DFT results

With PBE0@PBE, we obtain for the (110) face of alpha-tin(II) sulfide (5.7 Å thin film) an ionization energy of 6.05 eV. As measured, SnS (Pnma) has an ionisation energy of 4.71 eV (single crystal, 300 K, XPS). With PBEsol+D3, we obtain for an ultrathin sheet of rhombohedral BiSbSe2Te (R3m) (3 layers thick) (remark: doubtful) an ionization energy of 5.06 eV. With DFT-PBEsol, we obtain for the (11-20) face of rhombohedral bismuth antimonide (BiSb) (R3m) (8.9 Å thin film) an ionization energy of 4.36 eV. With PBEsol+D3, we obtain for a sheet of rhombohedral SbI3 (R-3) (2 layers) an ionization energy of 6.09 eV. Calculations on the (100) face of tetragonal Ga2AlAs2Sb (I-4m2) (8.4 Å thin film) with HSE06@PBE yield an ionization energy of 5.11 eV. With RPBE, we obtain for the (11-20) face of rhombohedral ordered In0.2Ga0.8Sb (R3m) (4.4 Å thin film) an ionization energy of 4.59 eV. Calculations on a (001) thin film of Sc2InN3 (~10 Å thick ({110} of the parent cubic lattice), outermost Sc replaced by Y) with DFT-HSE06 yield an ionization energy of 3.24 eV. With r2SCAN+rVV10, we obtain for a sheet of MoSeTe (P63mc) (2 layers) (remark: doubtful) an ionization energy of 5.75 eV. With PBE0@PBE, we obtain for the (110) face of rocksalt lead(II) telluride (13.6 Å thin film) an ionization energy of 5.31 eV. When PbTe (Fm-3m) is measured, the ionisation energy is 5 eV (photoemission threshold). Calculations on the (110) face of zincblende gallium antimonide (F-43m) (4.4 Å thin film) with revPBE yield an ionization energy of 4.78 eV. Measurements on it find an ionisation energy of 4.79 eV (single crystal, (110) face, 1x1 surface). With HSE06@PBE, we obtain for the (010) face of M'-type yttrium tantalate (16.6 Å thin film) an ionization energy of 8.79 eV. With DFT-r2SCAN, we obtain for the (11-20) face of hexagonal BaAgAs (P6_3/mmc) (9.1 Å thin film) an ionization energy of 3.43 eV. Calculations on the (010) face of monoclinic Ba2LaSbO6 (C2/m) (9.1 Å thin film) with rev-vdW-DF2 yield an ionization energy of 5.25 eV. With DFT-PBE, we obtain for the (110) face of orthorhombic ordered Sn0.5Ge0.5S0.5Se0.5 (Pmc2_1) (5.8 Å thin film) an ionization energy of 4.74 eV. Calculations on the (010) face of orthorhombic ordered Sn0.25Si0.75 (Fmm2) (14.4 Å thick hydrogen-passivated film) with DFT-PBE yield an ionization energy of 4.38 eV. Calculations on the (11-20) surface of In2PAs (R3m) (4.3 Å film) with DFT-HSE06 yield an ionization energy of 5.66 eV.